Computed values

When N diffusion in bulk Ir is calculated with DFT-PBEsol (remark: the same calculation in r2SCAN missed its lab check), the excess energy of N on a substitutional site over the most favorable N configuration there is 0.96 eV and the relative energy of interstitial N, referenced to the most stable N state there is 0.00 eV. When N interface diffusion at the Cu(111) ∥ Ru(0001) CSL interface (heterointerface cell of 13:12 surface cells at 16.1°, Ru lattice strained to fit by -2.7% and -2.7%) is calculated with DFT-PBEsol (remark: the same calculation in r2SCAN missed its lab check; an idealized interface; metastable, as the host can rebuild around the defect), the excess energy of N on a substitutional site over the most favorable N configuration there is 0.78 eV. When N diffusion along the Σ11 (113)[1-10] symmetric tilt grain boundary in bcc Mo is calculated with RPBE (remark: the same calculation in r2SCAN missed its lab check), the excess energy of N on a substitutional site over the most favorable N configuration there is 1.01 eV and the relative energy of interstitial N, referenced to the most stable N state there is 0.00 eV. When N diffusion along the coincidence-site-lattice interface between Ir(111) and Ta-terminated WC-structured TaN(0001) (lattices matched 16:13 by surface cells, in-plane rotation 13.9°, TaN lattice strained to fit by 2.7% and 2.7%) is calculated with DFT-r2SCAN (remark: this method missed its lab check; an idealized interface), the excess energy of N on a substitutional site over the most favorable N configuration there is 0.99 eV and the relative energy of interstitial N, referenced to the most stable N state there is 0.00 eV.